DFT results

1. initially bare α-Al2O3(0001), then modified (added HCl: 0.7 per nm²), recoil ejection of Cl from the surface, kick along the outward normal to the Cl atom, which has 1 Cl-Al bond to the surface and is outermost, 1.37 nm² cell at 0 K: r²SCAN molecular dynamics (remark: not checked against measurements; it probably comes clear as an ion, and the cost of making it neutral is counted) outward kinetic energy left to the Cl once it has escaped (estimated after a recoil of 6.718 eV) 0.15 eV
2. (100)-oriented molybdenum with 2.5 × 10¹⁴ chlorine atoms/cm² added to its bare surface, recoil ejection of Cl from the surface, outermost Cl atom with 2 Cl-Mo bonds to the surface, recoil along the outward surface normal, 0.79 nm² cell, 0 K: r²SCAN molecular dynamics (remark: not checked against measurements) outward kinetic energy left to the Cl once it has escaped (estimated after a recoil of 6.884 eV) 2.09 eV